DFT results

gas-phase reaction BMe2(OAc) → BMe2 + OAc
functional: r²SCAN-D4//PBE0-D3(BJ)
remark: not checked against measurements
BDE at 298 K: 510.0 kJ/mol

monoclinic ZrO$_2$ [P2$_1$/c], pair made of a Mg atom occupying a Zr lattice site and a C atom occupying an O lattice site ($\mathrm{Mg_{Zr}}$–$\mathrm{C_{O}}$), q = +2, 3-fold coordinated O site, host O–Zr bond lengths 2.05–2.16 Å
functional: r2SCAN meta-GGA
remark: such values missed their lab check
initial-state shift in O 1s core-electron binding energy (ΔCEBE) from its perfect-crystal value, for a single atom 1.5 Å from the defect center: 2.35 eV
initial-state shift in O 1s core-electron binding energy (ΔCEBE) from its perfect-crystal value, for a single atom 1.7 Å from the defect center: 2.44 eV
initial-state shift in O 1s core-electron binding energy (ΔCEBE) from its perfect-crystal value, for a single atom 2.3 Å from the defect center: 0.27 eV
initial-state shift in O 1s core-electron binding energy (ΔCEBE) from its perfect-crystal value, for a single atom 2.7 Å from the defect center: -0.01 eV
initial-state shift in O 1s core-electron binding energy (ΔCEBE) from its perfect-crystal value, for a single atom 3.0 Å from the defect center: -0.09 eV
initial-state O 1s core-level binding-energy shift relative to the perfect crystal (single atom 3.2 Å from the defect center, lower value of the 2 inequivalent sites at that distance): 0.30 eV